Calculated properties

* Rb2SrP2O7 (C2/c), holes: r2SCAN+SOC (remark: The holes are so heavy that they may hop rather than move in bands, which the calculation assumes) absolute Seebeck coefficient S(T = 300 K) at doping level N = 1e+18 cm⁻³ 709 μV K⁻¹, absolute Seebeck coefficient S(T = 300 K) at doping level N = 1e+19 cm⁻³ 511 μV K⁻¹, absolute Seebeck coefficient S(T = 300 K) at doping level N = 1e+20 cm⁻³ 315 μV K⁻¹, absolute Seebeck coefficient S(T = 300 K) at doping level N = 1e+21 cm⁻³ 140 μV K⁻¹
* InSr (Fdd2), positive charge carriers (holes): HSE06+SOC absolute Seebeck coefficient S(T = 300 K) at doping level N = 1e+18 cm⁻³ -40 μV K⁻¹, absolute Seebeck coefficient S(T = 300 K) at doping level N = 1e+19 cm⁻³ -39 μV K⁻¹, absolute Seebeck coefficient S(T = 300 K) at doping level N = 1e+20 cm⁻³ -25 μV K⁻¹, absolute Seebeck coefficient S(T = 300 K) at doping level N = 1e+21 cm⁻³ 50 μV K⁻¹
* WSrN3 (P1), positive charge carriers (holes): r2SCAN+SOC (remark: The undoped crystal's own electrons and holes change the coefficient by 10 μV/K or more up to 10¹⁸ per cm³ at 900 K, and the second set's often at heavier doping and lower temperature too. Those values hang on the gap, and on giving electrons and holes the same relaxation time. r2SCAN usually makes a gap too narrow. HSE06 gives these bands a gap of 1.92 eV) absolute Seebeck coefficient S(T = 300 K) at doping level N = 1e+18 cm⁻³ 680 μV K⁻¹, absolute Seebeck coefficient S(T = 300 K) at doping level N = 1e+19 cm⁻³ 482 μV K⁻¹, absolute Seebeck coefficient S(T = 300 K) at doping level N = 1e+20 cm⁻³ 286 μV K⁻¹, absolute Seebeck coefficient S(T = 300 K) at doping level N = 1e+21 cm⁻³ 104 μV K⁻¹
* LiPN2 (I-42d), holes: r2SCAN+SOC absolute Seebeck coefficient S(T = 300 K) at doping level N = 1e+18 cm⁻³ 653 μV K⁻¹, absolute Seebeck coefficient S(T = 300 K) at doping level N = 1e+19 cm⁻³ 455 μV K⁻¹, absolute Seebeck coefficient S(T = 300 K) at doping level N = 1e+20 cm⁻³ 262 μV K⁻¹, absolute Seebeck coefficient S(T = 300 K) at doping level N = 1e+21 cm⁻³ 107 μV K⁻¹
* La4N2Se2S (C2/m), positive charge carriers (holes): HSE06+SOC absolute Seebeck coefficient S(T = 300 K) at doping level N = 1e+18 cm⁻³ 465 μV K⁻¹, absolute Seebeck coefficient S(T = 300 K) at doping level N = 1e+19 cm⁻³ 271 μV K⁻¹, absolute Seebeck coefficient S(T = 300 K) at doping level N = 1e+20 cm⁻³ 108 μV K⁻¹, absolute Seebeck coefficient S(T = 300 K) at doping level N = 1e+21 cm⁻³ 37 μV K⁻¹
* rhombohedral CaC6, positive charge carriers (holes): r2SCAN+SOC (remark: The undoped crystal's own electrons and holes change the coefficient by 10 μV/K or more up to 10²¹ per cm³ at 300 K, up to 10²¹ at 600 K and up to 10²¹ at 900 K, and the second set's often at heavier doping and lower temperature too. Those values, of which some even have their sign reversed, hang on the overlap, and on giving electrons and holes the same relaxation time. r2SCAN can close a real gap. HSE06 gives these bands no gap) absolute Seebeck coefficient S(T = 300 K) at doping level N = 1e+18 cm⁻³ -2 μV K⁻¹, absolute Seebeck coefficient S(T = 300 K) at doping level N = 1e+19 cm⁻³ -2 μV K⁻¹, absolute Seebeck coefficient S(T = 300 K) at doping level N = 1e+20 cm⁻³ -2 μV K⁻¹, absolute Seebeck coefficient S(T = 300 K) at doping level N = 1e+21 cm⁻³ -2 μV K⁻¹
* LuB2C2 (P4/mbm), positive charge carriers (holes): HSE06+SOC absolute Seebeck coefficient S(T = 300 K) at doping level N = 1e+18 cm⁻³ -4 μV K⁻¹, absolute Seebeck coefficient S(T = 300 K) at doping level N = 1e+19 cm⁻³ -4 μV K⁻¹, absolute Seebeck coefficient S(T = 300 K) at doping level N = 1e+20 cm⁻³ -4 μV K⁻¹, absolute Seebeck coefficient S(T = 300 K) at doping level N = 1e+21 cm⁻³ -4 μV K⁻¹
* RhNbSi (Pnma), positive charge carriers (holes): r2SCAN+SOC (remark: The undoped crystal's own electrons and holes change the coefficient by 10 μV/K or more up to 10²¹ per cm³ at 300 K, up to 10²¹ at 600 K and up to 10²¹ at 900 K, and the second set's often at heavier doping and lower temperature too. Those values hang on the overlap, and on giving electrons and holes the same relaxation time. HSE06 gives these bands no gap) absolute Seebeck coefficient S(T = 300 K) at doping level N = 1e+18 cm⁻³ 11 μV K⁻¹, absolute Seebeck coefficient S(T = 300 K) at doping level N = 1e+19 cm⁻³ 11 μV K⁻¹, absolute Seebeck coefficient S(T = 300 K) at doping level N = 1e+20 cm⁻³ 12 μV K⁻¹, absolute Seebeck coefficient S(T = 300 K) at doping level N = 1e+21 cm⁻³ 9 μV K⁻¹
* strontium titanate (Imma), positive charge carriers (holes): HSE06+SOC absolute Seebeck coefficient S(T = 300 K) at doping level N = 1e+18 cm⁻³ 721 μV K⁻¹, absolute Seebeck coefficient S(T = 300 K) at doping level N = 1e+19 cm⁻³ 524 μV K⁻¹, absolute Seebeck coefficient S(T = 300 K) at doping level N = 1e+20 cm⁻³ 331 μV K⁻¹, absolute Seebeck coefficient S(T = 300 K) at doping level N = 1e+21 cm⁻³ 155 μV K⁻¹
* Sr2CaIn2As4 (C2/m), holes: HSE06+SOC absolute Seebeck coefficient S(T = 300 K) at doping level N = 1e+18 cm⁻³ 494 μV K⁻¹, absolute Seebeck coefficient S(T = 300 K) at doping level N = 1e+19 cm⁻³ 298 μV K⁻¹, absolute Seebeck coefficient S(T = 300 K) at doping level N = 1e+20 cm⁻³ 117 μV K⁻¹, absolute Seebeck coefficient S(T = 300 K) at doping level N = 1e+21 cm⁻³ 39 μV K⁻¹
* Li4SeO5 (C2/c), negative charge carriers (e⁻): HSE06+SOC absolute Seebeck coefficient S(T = 300 K) at doping level N = 1e+18 cm⁻³ -452 μV K⁻¹, absolute Seebeck coefficient S(T = 300 K) at doping level N = 1e+19 cm⁻³ -258 μV K⁻¹, absolute Seebeck coefficient S(T = 300 K) at doping level N = 1e+20 cm⁻³ -96 μV K⁻¹, absolute Seebeck coefficient S(T = 300 K) at doping level N = 1e+21 cm⁻³ -24 μV K⁻¹
* Be3SrO4 (P-62c), positive charge carriers (holes): HSE06+SOC absolute Seebeck coefficient S(T = 300 K) at doping level N = 1e+18 cm⁻³ 637 μV K⁻¹, absolute Seebeck coefficient S(T = 300 K) at doping level N = 1e+19 cm⁻³ 440 μV K⁻¹, absolute Seebeck coefficient S(T = 300 K) at doping level N = 1e+20 cm⁻³ 252 μV K⁻¹, absolute Seebeck coefficient S(T = 300 K) at doping level N = 1e+21 cm⁻³ 112 μV K⁻¹
* In2GeSe (I-42d), electrons: r2SCAN+SOC (remark: The undoped crystal's own electrons and holes change the coefficient by 10 μV/K or more up to 10¹⁸ per cm³ at 600 K and up to 10¹⁸ at 900 K, and the second set's often at heavier doping and lower temperature too. Those values hang on the gap, and on giving electrons and holes the same relaxation time. r2SCAN usually makes a gap too narrow. HSE06 gives these bands a gap of 0.43 eV) absolute Seebeck coefficient S(T = 300 K) at doping level N = 1e+18 cm⁻³ -81 μV K⁻¹, absolute Seebeck coefficient S(T = 300 K) at doping level N = 1e+19 cm⁻³ -34 μV K⁻¹
* BiAlO3 (Pmc21), holes: r2SCAN+SOC absolute Seebeck coefficient S(T = 300 K) at doping level N = 1e+18 cm⁻³ 469 μV K⁻¹, absolute Seebeck coefficient S(T = 300 K) at doping level N = 1e+19 cm⁻³ 273 μV K⁻¹, absolute Seebeck coefficient S(T = 300 K) at doping level N = 1e+20 cm⁻³ 106 μV K⁻¹, absolute Seebeck coefficient S(T = 300 K) at doping level N = 1e+21 cm⁻³ 69 μV K⁻¹
* InBa2AsS5 (Cmc21), positive charge carriers (holes): HSE06+SOC absolute Seebeck coefficient S(T = 300 K) at doping level N = 1e+18 cm⁻³ 589 μV K⁻¹, absolute Seebeck coefficient S(T = 300 K) at doping level N = 1e+19 cm⁻³ 391 μV K⁻¹, absolute Seebeck coefficient S(T = 300 K) at doping level N = 1e+20 cm⁻³ 197 μV K⁻¹, absolute Seebeck coefficient S(T = 300 K) at doping level N = 1e+21 cm⁻³ 38 μV K⁻¹
* cubic Ca3AsN, negative charge carriers (e⁻): r2SCAN+SOC (remark: The undoped crystal's own electrons and holes change the coefficient by 10 μV/K or more up to 10¹⁸ per cm³ at 900 K, and the second set's often at heavier doping and lower temperature too. Those values hang on the gap, and on giving electrons and holes the same relaxation time. r2SCAN usually makes a gap too narrow. HSE06 gives these bands a gap of 1.44 eV) absolute Seebeck coefficient S(T = 300 K) at doping level N = 1e+18 cm⁻³ -437 μV K⁻¹, absolute Seebeck coefficient S(T = 300 K) at doping level N = 1e+19 cm⁻³ -244 μV K⁻¹, absolute Seebeck coefficient S(T = 300 K) at doping level N = 1e+20 cm⁻³ -87 μV K⁻¹, absolute Seebeck coefficient S(T = 300 K) at doping level N = 1e+21 cm⁻³ -24 μV K⁻¹